Calculated properties

| Formula | Case | Theory | Remark | Packing density with the lowest energy per molecule among 2.33, 3.11 and 4.66 [molecules/nm²] |
|---|---|---|---|---|
| clean rutile SnO2 (110) surface | ordered monolayer of the carboxylic acid C19H38O2 (R-COOH → RCOO* + H*, R = octadecyl, H* on a surface anion) | BEEF-vdW on rev-vdW-DF2 geometries | this kind of calculation missed its lab check; sensitive to the slab's thickness; at one density or more, not every molecule is bonded to the surface; at one density or more, protons moved, so the layer isn't quite the equation's product | 2.33 |